Simulation summary

Within HSE06, V2In [I4/mmm, tetragonal] is found to have a N(E) within ~0.2 eV of EF of 0.398 states/eV per atom and a mean magnitude of the group velocity on the Fermi surface of 6.239 10⁵ m/s. GaSbO4 [C2/m, monoclinic] (on the lattice of ScSbO4) was studied in r²SCAN (remark: doubtful: two programs disagree under PBEsol), where its computed energy gap equals 1.16 eV. CsAuF6 [R-3] (-3% biaxial strain in the (10-10) plane, other dimensions held) was studied in HSE06, where its computed smallest valence-to-conduction band gap at the same k-point equals 4.506 eV. Ti3MoSi2 [Fmm2, orthorhombic] (-1% uniaxial strain along [010]) was studied in LDA, where its computed energy gap equals 0.00 eV. Within rev-vdW-DF2, Ba4ZnCd [Cmmm, orthorhombic] (-4.5% biaxial strain in the (001) plane) is found to have a N(E) within ~0.2 eV of EF of 1.009 states/eV per atom, a strain energy of 20.14 meV atom⁻¹ and a mean in-plane stress (negative in compression) of -1.713 GPa. Within PBEsol+DMFT, CaMn2P2 [P-3m1] (-0.75% uniaxial strain along [0001]) is found to have a largest lasting magnetic moment of any d shell in the paramagnetic regime of 2.911 μB and a largest instantaneous d-shell moment m_inst of 3.233 μB. Te2Se [R3m] (+2.4% biaxial strain in the (0001) plane) was studied in evGW@r²SCAN, where its computed energy gap equals 0.46 eV. Sc2CH2 [P-3m1, trigonal] (+1% biaxial strain in the (0001) plane) was studied in AM05, where its lowest zone-center optical phonon frequency (negative if imaginary) equals 216.3 cm⁻¹.